We ran HISS on a (010) slab of monoclinic Al₃In₂P₄Sb [Cm, No. 8] (film thickness 8.2 Å) (remark: doubtful: it includes the strain energy of another functional's geometry) and found that its surface energy γ is 0.79 J/m2.

We ran HSE06+D3 on a 2D form of rhombohedral SrI₂ [R3̄m, No. 166] (number of layers: 2) and found that its ionisation energy is 7.45 eV.

When substitutional Mn on the Ge site in β-MoGe₂ (10% Mn doping) is calculated with HSE06 hybrid DFT, the D(E) averaged from about 0.4 eV below to about 0.4 eV above E_F is 0.222 states/eV per atom, the spin polarisation of the electronic states near the Fermi level is 49.85 %, the total magnetization of the cell is 3.29 μB and the maximum local spin moment is 4.216 μB.

When a (0001) surface slab of IrRu₂O₆ (~8 Å slab cut parallel to {111} of the cubic parent structure, with S occupying the outermost O sites) is calculated with rMS-RPBEl, the work function φ is 5.07 eV.